Simulation summary

Compound; Case; Theory; Remark; Al-C distance at the transition state (a bond that the reaction breaks) [Å]; Lower bound on the transition state's imaginary frequency [cm-1]
clean (110) facet of W; reaction AlMe2(OiPr) → AlMe(OiPr)* + Me* (AlMe2(OiPr) = isopropoxodimethylaluminium), cell footprint 1.13 nm²; r²SCAN+rVV10; an unconfirmed saddle; 2.18; 48